DFT results

## BaAl<sub>2</sub>Te<sub>4</sub> [#66]
DD-RSH-CAM results
calculated minimum direct band gap: 2.751 eV

## KLiCu2Br4 [I222], +1% uniaxial strain along [010], other dimensions held
EV93 results
calculated minimum direct band gap: 2.962 eV

## ordered BaS<sub>0.25</sub>Se<sub>0.75</sub> [#123]
DD-RSH-CAM results
calculated minimum direct band gap: 3.520 eV

## Cd<sub>3</sub>Zn<sub>3</sub>Te<sub>5</sub>Se [#8], same cell size and shape as Pb<sub>3</sub>Zn<sub>3</sub>Te<sub>5</sub>Se
HSE06 results
calculated minimum direct band gap: 1.369 eV

## beta-hafnium molybdate [#15]
B3PW91 results
calculated minimum direct band gap: 4.747 eV

## RbAg<sub>2</sub>RhF<sub>6</sub> [#148], +1.6% biaxial (11-20) strain at constant perpendicular cell length
r2SCAN results
calculated minimum direct band gap: 2.252 eV

## Ga<sub>3</sub>TeSe<sub>2</sub> [#8], biaxially strained by +0.5% in the (001) plane
r2SCAN+D3(BJ) results
calculated minimum direct band gap: 1.196 eV

## ZrSi<sub>2</sub>C<sub>3</sub> [#25]
HSE06 results
calculated minimum direct band gap: 1.612 eV